Calculated properties

formula	symmetry	method	result
BaB<sub>6</sub>(111)	Pm-3m, cubic	r2SCAN	surface energy γ 1.95 J m⁻²
FeCo<sub>7</sub>	Im-3m, cubic	r²SCAN, Reuss's bound at 300 K	Reuss bulk modulus K<sub>R</sub> at 300 K (r2SCAN) 202.3 GPa